Computed values

| crystal | symmetry | case | method | result |
|---|---|---|---|---|
| C54 titanium disilicide | - | biaxially strained by +1% in the (001) plane | PET-OMat-S (machine-learned potential) | energy relative to the unstrained cell 2.356 meV/atom; mean in-plane stress, positive in tension 2.674 GPa |
| Fe15Co | Pm-3m | -1% uniaxial strain along [001] | MACE-MPA-0 (machine-learned potential) | volume 11.8 Å³/atom |
| Sr3CoGe5O14 | P321 | - | PBE+U | energy of formation -2.46 eV/atom |
| Zn<sub>2</sub>SnGeO<sub>6</sub> | R3 | biaxially strained by +3% in the (0001) plane | GGA-PBE | calculated smallest direct gap 0.952 eV |